Simulation summary

Q: What does r²SCAN give for Mg segregant at the Σ11 (332)[11̄0] STGB in fcc Cu (solute swapped for a Cu atom 1.4 Å from the plane of the boundary, one per 1.20 nm² of boundary area) (remark: this method missed its lab check)?
A: The segregation energy relative to a substitutional site in bulk Cu (negative = favorable segregation) is -0.05 eV.